Calculated properties

| formula | symmetry | system | functional | remark | formation energy (charge +2, Fermi level at VBM) [eV] | formation energy (charge +1, Fermi level at VBM) [eV] | formation energy (charge 0, Fermi level at VBM) [eV] |
|---|---|---|---|---|---|---|---|
| Bi6O8S | R-3 | O monovacancy, 6c site (0, 0, 0.4), most favorable growth conditions for this defect | r²SCAN with HSE06 band edges | further charges may be stable; The perfect crystal gains by a distortion that a defect or a carrier set off in another calculation, so it is probably unstable at 0 K, and these numbers are for the undistorted form | -3.44 | -1.03 | 1.30 |